Simulation summary

With HSE, we obtain for a C dangling bond (backed by three Si, a C adatom over a second-layer C) with N in place of the C near the interface of SiO2 on the polar faces of 4H-SiC (d = 0.4 Å into a-SiO2 from interface 1, 4H-SiC(0001) Si face / a-SiO2) (remark: one site in one model) a net spin moment (charge state -1) of 1 μB, a length of the N atom's shortest bond, to Si (charge state -1) of 1.782 Å, an intrinsic atomic orbital (IAO) charge of the N atom (charge state -1) of -1.05 e and a largest Hirshfeld spin of one atom, on Si (charge state -1) of 0.55 μB.

With PBE0-D3(BJ)//ωB97X-D3(BJ), we obtain for gaseous MoClBr4 (name: tetrabromochloromolybdenum) (remark: not checked against measurements) a vertical ionization energy of 8.90 eV, a vertical electron affinity of 3.43 eV, an adiabatic electron affinity of 4.13 eV and an anion vertical detachment energy of 4.16 eV.

With HSE, we obtain for CuSe [Cmcm] (r2SCAN structure, axes a < b < c) a ballistic conductance per area (across the (001) plane) of 0.127 ×10¹⁵ S/m², a ballistic conductance per area (across the (100) plane) of 0.400 ×10¹⁵ S/m², a ballistic conductance per area (across the (010) plane) of 0.365 ×10¹⁵ S/m², a ballistic conductance per area (across the (110) plane) of 0.384 ×10¹⁵ S/m², a ballistic conductance per area (across the (101) plane) of 0.392 ×10¹⁵ S/m² and a ballistic conductance per area (across the (011) plane) of 0.340 ×10¹⁵ S/m².

With PBEsol (partly with r²SCAN force constants) + T-matrix and Boltzmann transport, we obtain for iron replacing gallium (FeGa) in monoclinic gallium sesquioxide (octahedral Ga site, charge +2, 3 unpaired electrons, no free-carrier scattering, 1e20 defects/cm³, 300 K, relaxation-time approximation) (remark: the same calculation in r2SCAN missed its lab check on dopants that give free carriers; the defect's scattering is probably a little low; leaves out scattering by the defect's spin or reorientation; the change in the bonds probably reaches beyond the atoms calculated; sensitive to a small gap between the defect's levels) a phonon frequency (below which 50% of the heat is carried) of 2.1 THz and a phonon mean free path (below which 50% of the heat is carried) of 76 nm.